With r2SCAN, we obtain for a Si substitutional on B (SiB) in AlBLi2S4 (I-4, #82) (1 out of 8) (remark: doubtful: the k-mesh, or the interpolation on it, may be too coarse) a mean dopant–neighbour distance over the 4 closest atoms of 2.212 angstrom and a volume change per atom of 1.425 %.
With HISS, we obtain for a Na substitutional on Ti (NaTi) (site 2 of 2) in D024 Pd3Ti (1 out of 12) a mean density of states in a window of roughly ±0.4 eV centred on EF of 0.136 states/eV per atom.
With HSE12s, we obtain for Co2Ga4RuY(10-10) surface (R-3m, #166) (3.5 Å thin film) (remark: doubtful: it includes the strain energy of another functional's geometry) a specific surface energy of 0.86 J/m².
With MACE-MPA-0 (machine-learned potential), we obtain for MoNi8 (I4/mmm, #139) an average volume per atom of 11.4 Å3/atom.
With r2SCAN, we obtain for Ga substituting for Ti in A15 Ti3Ir (Pm-3n) (1 in 24) an energy of substitution of -0.36 eV.
With HSE06, we obtain for GaTeY2(10-10) surface (R-3m, #166) (9.3 Å thin film) (remark: doubtful: it includes the strain energy of another functional's geometry) a specific surface energy of 1.11 J/m².
Calculations on Al3Cu2Ni2(11-20) surface (R3m, #160) (4.0 Å thin film) with r2SCAN yield a mean density of states in a window of roughly ±0.2 eV centred on EF of 0.833 states/eV per atom.
In experiments on undoped CSi (phase not stated), the band gap is 3.26 eV. Calculations on a Te substitutional on Si (TeSi) (site 4 of 5) in CSi (P3m1, #156) (1 out of 20) with r2SCAN+rVV10 yield a calculated largest spacing between adjacent energy levels near the Fermi level of 1.643 eV and a calculated HOMO-LUMO gap of 0.000 eV.
Calculations on a Li substitutional on Al (LiAl) in AlC2Ti3 (P63/mmc, #194) (1 out of 8) with MACE-MPA-0 (machine-learned potential) yield an energy of substitution of 1.25 eV.
With rVV10, we obtain for a two-dimensional (2D) nanosheet of S8SnTaW2 (Cm, #8) (number of layers: 1) a formation energy per atom of -0.64 eV per atom.
With HSE06, we obtain for Ca2Cu4Mg(101) surface (I4/mcm, #140) (6.0 Å thin film) (remark: doubtful: it includes the strain energy of another functional's geometry) a specific surface energy of 0.80 J/m².
With HSE06, we obtain for BiBr2O2Sm (P4mm, #99) (remark: doubtful) a calculated energy band gap of 2.45 eV.
With r2SCANh, we obtain for As11Ga6In6P (Amm2, #38) a calculated energy band gap of 1.05 eV.
With AM05, we obtain for neutral interstitial N (N_i) in hexagonal NNi3 (calculated in a cell of 24 atoms) a mean density of states in a window of roughly ±0.4 eV centred on EF of 0.606 states/eV per atom.
With r2SCAN, we obtain for Co substituting for Fe in V3Fe (Pm-3n) (1 in 8) an energy of substitution of -0.47 eV.
With PET-OMAD-S (machine-learned potential), we obtain for Al2GaN2P (C2, #5) a ΔH_mix relative to Al2GaP3 (Immm) and Al2GaN3 (Immm) of 275.5 meV per atom.